crystal; case; theory; remark; C_Q(⁶⁷Zn) [MHz]; quadrupole asymmetry parameter η
amorphous InGaZnO4 (cooled at 270 K/ps); "Zn atom (bonded to 4 O; 3.18 Å from the defect) at interstitial H (charge -1; as a hydroxyl; nearest metals Ga at 2.3 Å, Ga at 2.3 Å, Zn at 2.4 Å, Zn at 2.5 Å and In at 3.2 Å)"; r2SCAN; "such values missed their lab check; a learned potential made the glass; metals trap two of the electrons, and in HSE06 such forms are almost never as stable as charge +1; includes a lasting rearrangement of the glass"; -20.9; 0.58